Computed values

reaction AlH3* + CuI* → AlH3I* + Cu* on Cu(111) / r²SCAN+rVV10//rev-vdW-DF2 (remark: the same calculation in rev-vdW-DF2 missed its lab check; close to its periodic image, so may depend on the cell's size; the barrier may be too low, as DFT didn't follow the whole path; a lower minimum lies just before the saddle; no saddle was found on the path) / top of the proposed energy profile, referenced to the individually adsorbed reactants: 0.33 eV
step RuHCl3* + H* → RuCl3* + H2* on RuAl(100) with Al termination / r²SCAN+rVV10//rev-vdW-DF2 (remark: the same calculation in rev-vdW-DF2 missed its lab check; a stray imaginary mode, so a lower structure may lie near; a lower minimum lies just before the saddle; no saddle was found on the path) / top of the proposed energy profile, referenced to the individually adsorbed reactants: 1.31 eV
the reaction TaI* + H* → Ta* + HI* on N-terminated ε-TaN(10-11) / rev-vdW-DF2 (remark: this method missed its lab check; no saddle, and the path may rise further) / top of the proposed energy profile, referenced to the individually adsorbed reactants: 3.47 eV
conversion of adsorbed RhCl(CO)$_{2}$ and adsorbed hydrogen into adsorbed Rh(CO)$_{2}$ and adsorbed HCl on Rh(111) / optB88-vdW//rev-vdW-DF2 (remark: the same calculation in rev-vdW-DF2 missed its lab check; no saddle, and the path may rise further) / top of the proposed energy profile, referenced to the individually adsorbed reactants: 1.62 eV
RhCl(CO)$_{2}$* + AlI$_{3}$* → AlClI$_{3}$* + Rh(CO)$_{2}$* on RhAl(110) (Al/Rh termination) / rev-vdW-DF2 (remark: this method missed its lab check; close to its periodic image, so may depend on the cell's size; no saddle, as the path falls straight to the products) / top of the proposed energy profile, referenced to the individually adsorbed reactants: 2.20 eV
conversion of adsorbed NH$_{3}$ and adsorbed iodine into adsorbed NH$_{2}$ and adsorbed HI on Ir(111) / r²SCAN+rVV10//rev-vdW-DF2 (remark: the same calculation in rev-vdW-DF2 missed its lab check; no saddle, and the path may rise further) / top of the proposed energy profile, referenced to the individually adsorbed reactants: 2.96 eV
surface reaction Al(CH$_{3}$)$_{2}$(ads) + RuOF$_{4}$(ads) → Al(CH$_{3}$)$_{2}$F(ads) + RuOF$_{3}$(ads) on Ru(0001) / optB88-vdW//rev-vdW-DF2 (remark: the same calculation in rev-vdW-DF2 missed its lab check; no saddle, as the path falls straight to the products; a reactant or product has no intact minimum; further bonds break past the saddle; the top lies below the separated reactants or products) / top of the proposed energy profile, referenced to the individually adsorbed reactants: -0.12 eV
surface step H$_{2}$O* + Cl* ⟶ HCl* + OH* on CoSi$_{2}$(111) terminated by Si / rev-vdW-DF2 (remark: this method missed its lab check; a lower minimum lies just before the saddle; no saddle was found on the path; the top lies below the separated reactants or products) / top of the proposed energy profile, referenced to the individually adsorbed reactants: 0.20 eV
the reaction Ti(NH2)I* + H* → Ti(NH2)* + HI* on N/Ti-terminated TiN(100) / optB88-vdW//rev-vdW-DF2 (remark: the same calculation in rev-vdW-DF2 missed its lab check; no saddle, and the path may rise further; the top lies below the separated reactants or products) / top of the proposed energy profile, referenced to the individually adsorbed reactants: 2.43 eV
surface reaction Zn(C$_{2}$H$_{5}$)(ads) + MoO$_{2}$I$_{2}$(ads) → Zn(C$_{2}$H$_{5}$)I(ads) + MoO$_{2}$I(ads) on Mo(110) / r²SCAN+rVV10//rev-vdW-DF2 (remark: the same calculation in rev-vdW-DF2 missed its lab check; close to its periodic image, so may depend on the cell's size; no saddle, and the path may rise further; a reactant or product has no intact minimum) / top of the proposed energy profile, referenced to the individually adsorbed reactants: 0.65 eV
surface reaction CoH* + H* = Co* + H$_{2}$* on the Co/Si-terminated (100) facet of CoSi / optB88-vdW//rev-vdW-DF2 (remark: the same calculation in rev-vdW-DF2 missed its lab check; no saddle was found on the path) / top of the proposed energy profile, referenced to the individually adsorbed reactants: 0.37 eV
the reaction AlBr* + H* → Al* + HBr* on W(110) / optB88-vdW//rev-vdW-DF2 (remark: the same calculation in rev-vdW-DF2 missed its lab check; probably too high; no saddle, and the path may rise further) / top of the proposed energy profile, referenced to the individually adsorbed reactants: 2.25 eV
HCl* + O* → OH* + Cl* step on the Al-terminated (110) facet of Al$_{3}$Ti / r²SCAN+rVV10//rev-vdW-DF2 (remark: the same calculation in rev-vdW-DF2 missed its lab check; a lower minimum lies just before the saddle; no saddle was found on the path; the top lies below the separated reactants or products) / top of the proposed energy profile, referenced to the individually adsorbed reactants: -0.13 eV
WCl$_{6}$* + SiH$_{3}$* → WCl$_{5}$* + SiH$_{3}$Cl* step on the (112) surface of tetragonal WSi$_{2}$ with Si termination / rev-vdW-DF2 (remark: this method missed its lab check; no saddle, as the path falls straight to the products) / top of the proposed energy profile, referenced to the individually adsorbed reactants: 0.17 eV
surface reaction AlCl* + H* = Al* + HCl* on the Al/Co-terminated (110) facet of CoAl / RPBE//rev-vdW-DF2 (remark: no saddle was found on the path; the top lies below the separated reactants or products) / top of the proposed energy profile, referenced to the individually adsorbed reactants: 2.50 eV
surface step NH$_{3}$* + O* ⟶ NH$_{2}$* + OH* on NiSi$_{2}$(111) terminated by Si / RPBE//rev-vdW-DF2 (remark: no saddle, as the path falls straight to the products; the top lies below the separated reactants or products) / top of the proposed energy profile, referenced to the individually adsorbed reactants: -0.59 eV
reaction SiI* + H* → HI* + Si* on Si-terminated hexagonal MoSi2(10-11) / RPBE//rev-vdW-DF2 (remark: no saddle was found on the path) / top of the proposed energy profile, referenced to the individually adsorbed reactants: 1.61 eV
HI* + O* → OH* + I* on the mixed aluminum–nickel-terminated (110) surface of NiAl / rev-vdW-DF2 (remark: this method missed its lab check; no saddle, as the path falls straight to the products; the top lies below the separated reactants or products) / top of the proposed energy profile, referenced to the individually adsorbed reactants: -0.04 eV
the reaction HI* + O* → OH* + I* on Ru/Si-terminated CsCl-type RuSi(110) / rev-vdW-DF2 (remark: this method missed its lab check; no saddle was found on the path) / top of the proposed energy profile, referenced to the individually adsorbed reactants: 0.04 eV
*TiI4 + *H → *TiI3 + *HI over Si-terminated TiSi(210) (cell axes b < c < a) / r²SCAN+rVV10//rev-vdW-DF2 (remark: the same calculation in rev-vdW-DF2 missed its lab check; probably too high; no saddle, and the path may rise further) / top of the proposed energy profile, referenced to the individually adsorbed reactants: 1.99 eV
the reaction RhCl2* + H* → RhCl* + HCl* on Si-terminated MnP-type RhSi(011) (axes b < a < c) / r²SCAN+rVV10//rev-vdW-DF2 (remark: the same calculation in rev-vdW-DF2 missed its lab check; no saddle was found on the path) / top of the proposed energy profile, referenced to the individually adsorbed reactants: 1.02 eV
reaction of adsorbed SiI with adsorbed H to form adsorbed HI and adsorbed Si on Si-terminated IrSi(011) (indexed with b < a < c) / optB88-vdW//rev-vdW-DF2 (remark: the same calculation in rev-vdW-DF2 missed its lab check; an adsorbate has partly split; no saddle, and the path may rise further) / top of the proposed energy profile, referenced to the individually adsorbed reactants: 1.26 eV
surface step ScI$_{3}$* + H* → ScI$_{2}$* + HI* on the Al/Sc-terminated (111) face of Al$_{3}$Sc / optB88-vdW//rev-vdW-DF2 (remark: the same calculation in rev-vdW-DF2 missed its lab check; no saddle, and the path may rise further; the top lies below the separated reactants or products) / top of the proposed energy profile, referenced to the individually adsorbed reactants: 2.34 eV
the reaction HfCl* + H* → Hf* + HCl* on Si-terminated HfSi(210) (axes b < c < a) / optB88-vdW//rev-vdW-DF2 (remark: the same calculation in rev-vdW-DF2 missed its lab check; freeing the products takes more than this barrier; no saddle, and the path may rise further; a reactant or product has no intact minimum) / top of the proposed energy profile, referenced to the individually adsorbed reactants: 2.62 eV
conversion of adsorbed AlH(CH$_{3}$)$_{2}$ and adsorbed CuCl into adsorbed AlH(CH$_{3}$)$_{2}$Cl and adsorbed Cu on Al-terminated θ-CuAl$_{2}$(001) / optB88-vdW//rev-vdW-DF2 (remark: the same calculation in rev-vdW-DF2 missed its lab check; no saddle, as the path falls straight to the products) / top of the proposed energy profile, referenced to the individually adsorbed reactants: 0.33 eV